Computed values

Formula	Space group	System	Theory	Remark	Result	lab value
LaCuHg2	Cmcm	-	vdW-DF3-opt2	-	electronic density of states near the Fermi level (within about 0.4 eV) 0.652 states/eV per atom	-
ordered AgBr₀.₅I₀.₅	-	two-dimensional crystal, bilayer, 0° twist, I at the hollow site	PET-MAD-S 1.6+D3(BJ) (machine-learned potential)	-	binding energy per unit area between the two layers 0.240 J/m2	-
Sn3Te	P4/mmm	-	SevenNet-0 (machine-learned potential)	-	formation enthalpy -0.14 eV/atom	-
TaPdPtNi	P4/mmm	2 + 2 superlattice	SevenNet-0 (machine-learned potential)	-	formation enthalpy -0.53 eV/atom	-
Ba4Pt2CuAu	R3m	1 + 1 superlattice	PBEsol	-	V/N 36.7 Å^3/atom	-
FRb	Cmcm, #63	-	r2SCAN	-	calculated band gap E_g 6.80 eV	FRb (NaCl structure, Fm-3m): band gap 10.3 eV
Hf4AgHgN2	P-6m2	1 + 1 superlattice	PBEsol	-	electronic density of states near the Fermi level (within about 0.4 eV) 0.448 states/eV per atom; G_H 63.48 GPa; polycrystalline Young's modulus (Hill) 168.4 GPa; highest phonon frequency at q = 0 for the cell used in the calculation 541.8 cm^-1; Hill-averaged Poisson ratio 0.327; aggregate compressional wave velocity V_P 4.250 km s⁻¹	-
SnW₃	Pm-3n, #223	-	WC	-	power reflection coefficient at 589 nm 57.91 %; refractive index at 589 nm 4.537; extinction coefficient at 589 nm 3.529; refractive index at 193 nm 1.866; extinction coefficient at 193 nm 2.337	-
GeMnMoTa	F-43m, #216	-	PET-OMat-S (machine-learned potential)	-	V/N 15.0 Å^3/atom	-
Y2Hf4C3N3	P2/c	2 + 2 superlattice	HSE06	doubtful: it includes the strain energy of another functional's geometry	formation enthalpy -1.45 eV/atom	-
MnTa₂W	P4/mmm, #123	-	PBEsol	-	electronic density of states near the Fermi level (within about 0.4 eV) 0.580 states/eV per atom	-
LiCa2CuO4	P4/mmm	-	r2SCAN	-	formation enthalpy -2.26 eV/atom	-
ordered InSe₀.₅S₀.₅	-	two-dimensional crystal, bilayer, 0° twist, S at the hollow site	rev-vdW-DF2	-	binding energy per unit area between the two layers 0.247 J/m2	-
AgCo₂Cu₂Ni	Amm2, #38	(1+1) SL	rMS-RPBEl	-	electronic density of states near the Fermi level (within about 0.4 eV) 0.737 states/eV per atom; spin polarisation in the vicinity of the Fermi level -58.67 %; largest on-site spin moment 1.909 μB	-
CoFeIr₂	P4/mmm, #123	-	r²SCAN+rVV10	doubtful	elastic-constant Debye temperature T_D 351.5 K	-
AgCu₂In	Pmmn, #59	-	PET-OMAD-S (machine-learned potential)	-	G_H 36.30 GPa; polycrystalline Young's modulus (Hill) 98.20 GPa; highest phonon frequency at q = 0 for the cell used in the calculation 202.3 cm^-1; Hill-averaged Poisson ratio 0.353; aggregate compressional wave velocity V_P 4.055 km s⁻¹; polycrystalline shear wave velocity 1.934 km s⁻¹	-